Computed values

[r²SCAN+rVV10] rhombohedral NaTl2AsCl6 in R-3, rhombohedral: field gradient Vzz (Na) = 0.24 ×10²¹ V/m², field gradient's asymmetry (Na) = 0.00, quadrupole coupling size (Na) = 0.606 MHz, highest NQR line (Na) = 0.303 MHz, field gradient Vzz (Tl) = 4.42 ×10²¹ V/m², field gradient's asymmetry (Tl) = 0.00
[r²SCAN] tetragonal Pd7InSb2P2 in I4/mmm, tetragonal: field gradient Vzz (In) = 1.38 ×10²¹ V/m², field gradient's asymmetry (In) = 0.00, quadrupole coupling size (In) = 25.7 MHz, highest NQR line (In) = 4.29 MHz, field gradient Vzz (Sb) = -8.66 ×10²¹ V/m², field gradient's asymmetry (Sb) = 0.00